Simulation summary

Calculations on a neutral Co-site vacancy (site 1 of 3) in Co4MoNb in No. 166 (calculated in a cell of 36 atoms) with DFT-PBEsol yield a density of states within about 0.4 eV of the Fermi energy of 1.460 states/eV per atom, a spin polarization around the Fermi energy of -3.46 % and a highest spin magnetic moment among all atomic sites of 0.632 Bohr magnetons. Calculations on ε-Ti2N in P42/mnm with rev-vdW-DF2 yield a density of states within about 0.4 eV of the Fermi energy of 0.518 states/eV per atom. With DFT-PBEsol, we obtain for In3Ag3Y2Gd in No. 38 a density of states within about 0.4 eV of the Fermi energy of 0.676 states/eV per atom, a spin polarization around the Fermi energy of -24.70 %, a highest spin magnetic moment among all atomic sites of 6.814 Bohr magnetons and a ΔH_mix relative to GdAgIn (P-62m) and YAgIn (P-62m) of 1.002 meV/atom. Calculations on substitutional Sn on the Co site (site 1 of 2) in orthorhombic Co2Si (substituted fraction x = 1/16) with DFT-r2SCAN yield a density of states within about 0.4 eV of the Fermi energy of 0.542 states/eV per atom, a spin polarization around the Fermi energy of -22.68 %, a total spin magnetic moment of the cell of 9.075 Bohr magnetons and a highest spin magnetic moment among all atomic sites of 1.211 Bohr magnetons. Calculations on D019 Ir3Mo with DFT-PBEsol yield a density of states within about 0.4 eV of the Fermi energy of 0.627 states/eV per atom. Calculations on Fe8TiSc3 in No. 160 with DFT-r2SCAN (remark: doubtful) yield a density of states within about 0.4 eV of the Fermi energy of 0.519 states/eV per atom, a spin polarization around the Fermi energy of -22.28 % and a highest spin magnetic moment among all atomic sites of 2.519 Bohr magnetons. With DFT-PBEsol, we obtain for substitutional Zr on the Nb site in V2Nb2TiB6 in No. 65 (substituted fraction x = 1/8) a density of states within about 0.4 eV of the Fermi energy of 0.248 states/eV per atom. Calculations on V substituting for Mn in CrMnAs in P4/nmm (1 in 8) with DFT-HSE06 yield a density of states within about 0.4 eV of the Fermi energy of 0.085 states/eV per atom, a spin polarization around the Fermi energy of -15.34 %, a total spin magnetic moment of the cell of 1.999 Bohr magnetons and a highest spin magnetic moment among all atomic sites of 4.423 Bohr magnetons. With HSEsol, we obtain for substitutional Br on the O site in cubic ReO3 (substituted fraction x = 1/24) a density of states within about 0.4 eV of the Fermi energy of 0.211 states/eV per atom. Calculations on AuMg3 in No. 185 with BLYP yield a density of states within about 0.4 eV of the Fermi energy of 0.313 states/eV per atom. With DFT (LDA), we obtain for substitutional Ge on the Si site in PuSi in No. 62 (12.5% Ge doping) a density of states within about 0.4 eV of the Fermi energy of 2.913 states/eV per atom, a spin polarization around the Fermi energy of 79.80 %, a total spin magnetic moment of the cell of 45.24 Bohr magnetons and a highest spin magnetic moment among all atomic sites of 4.916 Bohr magnetons. Calculations on a neutral Mo-site vacancy (site 2 of 4) in RuMo4Ti3N8 in No. 8 (calculated in a cell of 32 atoms) with HSE12 yield a density of states within about 0.4 eV of the Fermi energy of 0.248 states/eV per atom. With HSEsol, we obtain for Sn2Si5C in Pm a density of states within about 0.4 eV of the Fermi energy of 0.163 states/eV per atom. Calculations on Pd substituting for Ni (next to 2 Au and 10 Ni) in Ni8Au in I4/mmm (4.17% Pd) with DFT-r2SCAN yield a density of states within about 0.4 eV of the Fermi energy of 1.163 states/eV per atom, a spin polarization around the Fermi energy of -75.30 %, a total spin magnetic moment of the cell of 17.82 Bohr magnetons and a highest spin magnetic moment among all atomic sites of 0.838 Bohr magnetons. With DFT-HSE06, we obtain for Bi substituting for Sc (4-fold site) in Sc5Co2Te in Fmmm (1 in 20) a density of states within about 0.4 eV of the Fermi energy of 0.557 states/eV per atom. With rSCAN, we obtain for a neutral Al vacancy in L12 ScAl3 in Pm-3m (32-atom cell) a density of states within about 0.4 eV of the Fermi energy of 0.329 states/eV per atom.